Calculated properties

formula	system	method	remark	core-level Ru 3d5/2 binding-energy shift (relative to the substrate's own line) [eV]	initial-state part of the Ru 3d5/2 shift (relative to the substrate's own line) [eV]	final-state (screening) part of the Ru 3d5/2 shift (relative to the substrate's own line) [eV]
bare RuAl(110) surface	surface Ru atom (bonded to 6 Al and 4 Ru, and to C of the adsorbate; 0.1 Å above the adsorbate-free surface's top heavy atom; one of 2 alike) beside intact adsorbed CH3, θ = 1.00 nm⁻²	r2SCAN ΔSCF on r2SCAN+rVV10 geometries	its lab check passed, but had no case like this	0.09	0.21	-0.12